{"formula": "amorphous SiO2 with 4.1 OH per nm²", "case": "band of the rock of CH3 bonded to C (mixed with the twist of CH2 bonded to C and Si; wag of CH2 bonded to C and Si; the higher in wavenumber of 2 such; one mode per cell) at the reacting site before the step O-H* + O-Si(nPr)Cl2* → (O)2Si(nPr)Cl* + HCl (earlier: Si(nPr)Cl3 binds at O-H and loses Cl as HCl), 1.5 nm² cell", "xc": "rev-vdW-DF2", "remark": "such values missed their lab check in r2SCAN+rVV10; one small patch, and a learned potential made the glass", "ν̃_harm [cm^-1]": 1194}